Simulation summary

InGaZnO4 (amorphous, quench rate = 270 K/ps), O atom (bonded to 1 Ga and 3 Zn; 3.92 Å from the defect) at interstitial H (charge -1; as H on metal; nearest metals Ga at 1.7 Å, In at 2.3 Å, Ga at 2.5 Å, Ga at 2.6 Å and Zn at 3.1 Å) by r2SCAN meta-GGA (remark: such values missed their lab check; a learned potential made the glass; usually not the lowest form at this charge) → quadrupole coupling C_Q of ¹⁷O -2.85 MHz, field-gradient asymmetry η 0.66
amorphous In-Ga-Zn oxide (In:Ga:Zn = 2:3:1), O atom (bonded to 1 In and 2 Ga; 2.12 Å from the defect) at an O vacancy (charge +2; the missing O was bonded to 1 In, 2 Ga and 1 Zn; nearest metals Ga at 1.9 Å, Ga at 2.2 Å, Zn at 2.3 Å, In at 2.7 Å and Ga at 3.0 Å) by LAK on r2SCAN geometries (remark: such values missed their lab check; a learned potential made the glass) → quadrupole coupling C_Q of ¹⁷O 5.89 MHz
amorphous In-Ga-Zn-O (In:Ga:Zn = 3:2:1), O atom (bonded to 2 In and 1 Ga; 3.34 Å from the defect) at interstitial H (charge -1; as a hydroxyl; nearest metals Zn at 2.3 Å, Ga at 2.5 Å, In at 2.7 Å, In at 2.7 Å and In at 2.7 Å) by r2SCAN meta-GGA (remark: such values missed their lab check; a learned potential made the glass; it may ionize in a larger cell; metals trap two of the electrons, and in HSE06 such forms are almost never as stable as charge +1; includes a lasting rearrangement of the glass) → quadrupole coupling C_Q of ¹⁷O 5.38 MHz, field-gradient asymmetry η 0.60
amorphous In-Ga-Zn oxide (In:Ga:Zn = 1:4:1), O atom (bonded to 3 Ga; 2.49 Å from the defect) at an O vacancy holding two H (charge +2; as one H on metal and a hydroxyl; the missing O was bonded to 1 In and 2 Ga; nearest metals Ga at 1.6 Å, Ga at 2.0 Å, In at 2.6 Å, Ga at 3.2 Å and Ga at 3.3 Å) by r2SCAN meta-GGA (remark: such values missed their lab check; a learned potential made the glass) → quadrupole coupling C_Q of ¹⁷O 5.98 MHz, field-gradient asymmetry η 0.71
amorphous In-Ga-Zn-O (In:Ga:Zn = 4:1:1), O atom (bonded to 3 In; to 3 In and 1 Ga without the defect; 2.71 Å from the defect) at an O vacancy (charge 0; the missing O was bonded to 2 In and 2 Ga; nearest metals Ga at 1.5 Å, Ga at 1.7 Å, In at 2.3 Å, In at 2.4 Å and Ga at 3.4 Å) by LAK on r2SCAN geometries (remark: such values missed their lab check; a learned potential made the glass; the structure isn't a minimum in HSE06) → quadrupole coupling C_Q of ¹⁷O 3.93 MHz
amorphous In-Ga-Zn-O (In:Ga:Zn = 5:1:3), O atom (bonded to 1 In and 2 Zn; to 1 In and 3 Zn without the defect; 2.75 Å from the defect) at interstitial H (charge -1; as H on metal; nearest metals Zn at 1.7 Å, In at 1.8 Å, Zn at 2.6 Å, Zn at 3.1 Å and Ga at 3.2 Å) by LAK on r2SCAN geometries (remark: such values missed their lab check; a learned potential made the glass; usually not the lowest form at this charge) → quadrupole coupling C_Q of ¹⁷O 1.17 MHz
non-crystalline Ga-Zn oxide of metal composition Ga:Zn = 1:1, O atom (bonded to 2 Ga and 2 Zn; to 2 Ga and 1 Zn without the defect; 2.59 Å from the defect) at an O vacancy holding one H (charge +1; as H on metal; the missing O was bonded to 2 Ga and 1 Zn; nearest metals Zn at 1.9 Å, Ga at 2.1 Å, Ga at 2.2 Å, Ga at 3.2 Å and Zn at 3.2 Å) by LAK on r2SCAN geometries (remark: such values missed their lab check; a learned potential made the glass) → quadrupole coupling C_Q of ¹⁷O 2.17 MHz
amorphous In-Ga-Zn oxide (In:Ga:Zn = 1:2:1), O atom (bonded to 2 In and 2 Ga; 2.95 Å from the defect) at interstitial H (charge -1; as H on metal; nearest metals Zn at 1.7 Å, Ga at 1.9 Å, Ga at 2.5 Å, Ga at 2.8 Å and Zn at 3.1 Å) by HSE06 on r2SCAN geometries (remark: such values missed their lab check; a learned potential made the glass; usually not the lowest form at this charge; includes a lasting rearrangement of the glass) → quadrupole coupling C_Q of ¹⁷O 3.18 MHz
amorphous In-Zn oxide (In:Zn = 1:2), O atom (bonded to 2 In and 2 Zn at 1.93 to 2.32 Å), defect-free, quenched sample 1 by r2SCAN with semicore states (remark: such values missed their lab check; a learned potential made the glass) → quadrupole coupling C_Q of ¹⁷O 1.73 MHz
non-crystalline In-Ga oxide of metal composition In:Ga = 2:1, O atom (of a hydroxyl; neighbours Ga at 1.97 Å (which has 4 O), In at 2.32 Å (4 O), In at 2.41 Å (6 O); H at 1.006 Å; 1.01 Å from the defect) at interstitial H (charge -1; as a hydroxyl; nearest metals Ga at 2.4 Å, In at 2.4 Å, Ga at 2.4 Å, In at 2.7 Å and Ga at 2.7 Å) by LAK on r2SCAN geometries (remark: such values missed their lab check; a learned potential made the glass; the structure isn't a minimum in HSE06; metals trap two of the electrons, and in HSE06 such forms are almost never as stable as charge +1) → quadrupole coupling C_Q of ¹⁷O -4.09 MHz, field-gradient asymmetry η 0.67
non-crystalline Ga-Zn oxide of metal composition Ga:Zn = 1:2, O atom (bonded to 2 Ga and 1 Zn; 2.71 Å from the defect) at interstitial H (charge -1; as a hydroxyl; nearest metals Ga at 2.4 Å, Zn at 2.5 Å, Zn at 2.5 Å, Zn at 2.6 Å and Zn at 3.0 Å) by HSE06 on r2SCAN geometries (remark: such values missed their lab check; a learned potential made the glass; it may ionize in a larger cell; metals trap two of the electrons, and in HSE06 such forms are almost never as stable as charge +1) → quadrupole coupling C_Q of ¹⁷O 5.27 MHz
non-crystalline In-Zn oxide of metal composition In:Zn = 1:3, O atom (bonded to 2 In and 1 Zn; to 2 In and 2 Zn without the defect; 3.44 Å from the defect) at interstitial H (charge -1; as a hydroxyl; nearest metals Zn at 2.2 Å, Zn at 2.4 Å, Zn at 2.4 Å, In at 2.6 Å and Zn at 2.7 Å) by r2SCAN meta-GGA (remark: such values missed their lab check; a learned potential made the glass; it may ionize in a larger cell; metals trap two of the electrons, and in HSE06 such forms are almost never as stable as charge +1; includes a lasting rearrangement of the glass; the sign means little, as η is near 1) → quadrupole coupling C_Q of ¹⁷O -1.04 MHz, field-gradient asymmetry η 0.98